{"compound": "clean m-HfO2(001)", "system": "surface Hf atom (bonded to 4 O, and to 2 F of the adsorbate; 0.8 Å below the adsorbate-free surface's top heavy atom) beside reacted SiF4 (split into F3Si (on Hf and O) and F (on Hf)), adsorption density 0.95 nm⁻²", "method": "r2SCAN on r2SCAN+rVV10 geometries", "remark": "the surface is metastable, as it has a lower form; other products may be lower", "ground-state QTAIM charge of Hf [e]": 2.60, "final-state partial charge on Hf from Bader analysis, including the charge of the core hole [e]": 2.77}